monoclinic ordered CrSn₀.₅Si₁.₅ (space group C2, no. 5) / AM05 (remark: doubtful: it includes the strain energy of another functional's geometry) / E_mix (ref. CrSi₂ and CrSn₂, both Fddd): 213.5 meV atom⁻¹